Simulation summary

formula & system & functional & result \\
\hline
transition state for hydrolytic cleavage of the Al-N bond of the Al(OH)$_2$(H$_2$O)-NH$_2$ cluster of AlN under acid attack by H$_3$O⁺ in water & 3 further explicit waters, etchant at 1 mol/L, hydrolysis; at this point: Al-N breaks and H transfer & B3LYP-D4/C-PCM & interatomic distance r(Al-N) for the bond to the departing group 2.875 Å; magnitude of the imaginary frequency ν‡ 207 cm^-1 \\
product complex of the gas-phase ligand exchange Co(Me-amd)2 + AlCl3 → Co(Me-amd)Cl + Al(Me-amd)Cl2 & quartet; Me-amd: N,N'-dimethylacetamidinate & ωB97X-D3(BJ) & aluminum–nitrogen distance for the bond that the reaction forms 1.87 Å; Mayer bond order of the new Al–N bond made by the reaction 0.90 \\
an intermediate of the gas-phase ligand exchange W((CH3)3CN)2(N(CH3)2)2 + AlH3 → WH((CH3)3CN)2(N(CH3)2) + AlH2(N(CH3)2) & singlet, with both the old and the new bonds & ωB97X-D3(BJ) & aluminum–nitrogen distance for the bond that the reaction forms 1.93 Å; Mayer bond order of the new Al–N bond made by the reaction 0.66 \\
gas-phase ligand exchange AlH(CH$_3$)$_2$ + HN(CH$_3$)$_2$ → AlH(N(CH$_3$)$_2$)(CH$_3$) + CH$_4$ & - & ωB97X-D3(BJ) & Al-N bond length in the first product (bond formed by the reaction) 1.78 Å; first-product Mayer bond order for the newly created Al–N bond 1.17; Hirshfeld charge q(Al) in the first product 0.53 e; length of the new hydrogen–carbon bond in the second reaction product 1.10 Å; Mayer bond order between the newly bonded H and C atoms in the second product 1.00 \\
the transition state in the aqueous cleavage of the Al-N bond of AlF2(H2O)-NHAl(OH)2(H2O) (a cluster model of AlN) by OH⁻ & 3 further explicit waters, etchant at 1 mol/L, hydrolysis; at this point: Al-N breaks & B3LYP-D4/C-PCM & interatomic distance r(Al-N) for the bond to the departing group 3.066 Å; magnitude of the imaginary frequency ν‡ 84 cm^-1 \\
intermediate formed during Al–N scission of the AlN model cluster AlF$_2$(H$_2$O)-NHAl(OH)$_2$(H$_2$O) by aqueous HF & 3 further explicit waters, etchant at 1 mol/L, a path on which the metal first binds the new group; at this point: with the bond whole and a new group other than water on the metal & B3LYP-D4/C-PCM & interatomic distance r(Al-N) for the bond to the departing group 1.999 Å \\
the reactant complex of the gas-phase ligand exchange Ir(Me-amd)(CO)2 + AlH3 → IrH(CO)2 + AlH2(Me-amd) & singlet; Me-amd: N,N'-dimethylacetamidinate & ωB97X-D3(BJ) & aluminum–nitrogen distance for the bond that the reaction forms 2.03 Å; Mayer bond order of the new Al–N bond made by the reaction 0.49 \\